r2SCAN+rVV10 predicts that bcc tungsten(100) on top of cubic lead sulfide (100) (remark: this method failed a lab check: work of separation) has a work of separation of 2.86 J/m².

r2SCAN+rVV10 gives hexagonal Ta2GaC(0001) on top of trigonal praseodymium oxysulfide (0001) (remark: this method failed a lab check: work of separation) a work of separation of 1.98 J/m².